First-principles data

rev-vdW-DF2 predicts that C2HgN2Se2 [C2/m] (in the unit cell of C2HgN2S2) has a me* of 0.75 m_e. GGA-PBEsol gives ordered MgPt5As1.5P0.5 [C2] a formation enthalpy of -0.33 eV atom⁻¹. r2SCAN meta-GGA gives Li4RhAg3 [R-3m] a K0 of 60 GPa. r2SCAN+D3(BJ) predicts that SnHf2SSe5 [Cm] has a formation enthalpy of -1.20 eV atom⁻¹.